DFT results

* Hf1 N4 Nb2 W1 (space group Pmm2): MS-B86bl computed band gap Eg 0.0 eV
* Co3 Y2 Zn1 (space group R3̄m): rVV10 computed band gap Eg 0.0 eV
* Al1 Ba1 Cu1 Si2 (space group I4̄m2), -0.8% [001] uniaxial strain: SG4 volume 19 Å³/atom
* Co1 Ga1 Ni2 (space group P4/mmm): DFT-r2SCAN electronic DOS in a window of about ±0.2 eV centered on the Fermi energy 0.586 states/eV per atom, average Fermi velocity 2.855 10⁵ m/s, spin polarization ratio near the Fermi energy -62.61 %, maximum local spin moment 1.790 μ_B
* Al1 Au1 Zr1 (space group F4̄3m), under biaxial strain of +2% in the (001) plane, other dimensions fixed: DFT-r2SCAN mean NN distance 2.760 Å, shortest Au–X distance (X in the first shell) 2.760 Å, longest Au bond length in the first coordination shell 2.760 Å
* Al1 Ni1 Ru1 Ti1 (space group F4̄3m): HISS volume 13 Å³/atom
* As1 Na2 P1 S4 (space group P1), +1% [001] uniaxial strain: DFT-r2SCAN volume 23 Å³/atom
* Co4 Ga1 Y1 (space group F4̄3m): DFT-HSE06 volume 15 Å³/atom